First-principles data

wurtzite gallium mononitride (P6₃mc), Cu_Ga, charge -1, spin 1/2, about Cs symmetry, nucleus: Ga with 4 N at 1.92 to 1.97 Å, 3.14 Å from the atom with the most spin
functional: DD-PBE0 on HSE06 geometries
C_Q(⁶⁹Ga): -8.95 MHz
atomic spin population (Voronoi partitioning): 0.002 electrons